Simulation summary

We ran Tersoff (force field) on Ge5Si3 (Cm) (+3% uniaxial strain along [100]) and found that its volume is 22 Å³/atom.

We ran GGA-PBEsol on trigonal Sc$_3$C$_2$I (No. 164) and found that its lowest optical phonon at the zone centre (negative if imaginary) is 72.34 cm⁻¹.

We ran PET-OMat-S (machine-learned potential) on orthorhombic Al$_5$Ru$_3$Co$_2$ (No. 65) and found that its bulk modulus is 185 GPa.

We ran PBE+D3(BJ) on monoclinic ReMoS$_2$Te$_2$ (No. 6) (remark: doubtful: the average over energy may be far from the value at the Fermi level itself, and can even change the other way) and found that its density of states within about 0.4 eV of the Fermi level is 0.222 states/eV per atom.

When rhombohedral Al$_2$Ga$_2$InSb$_5$ (No. 160) (+1% biaxial strain in the (0001) plane) is calculated with GGA-PBE, the theoretical band gap is 0.0 eV.

When CdHgSe2 (P3m1) (+0.75% uniaxial strain along [1-100]) is calculated with GGA-PBE, the lattice constant a is 4.433 Å, the lattice constant c is 7.191 Å, the density is 6.426 g/cm³, the mean distance to the nearest neighbour is 2.699 Å, the shortest distance from Se to its first shell of neighbours is 2.692 Å and the longest distance from Se to its first shell of neighbours is 2.719 Å.

We ran TPSS on tetragonal Al$_{10}$RhTi$_5$ (No. 99) and found that its density of states within about 0.4 eV of the Fermi level is 0.519 states/eV per atom.

We ran r²SCAN on cubic SiSn (No. 225) and found that its volume is 22 Å³/atom.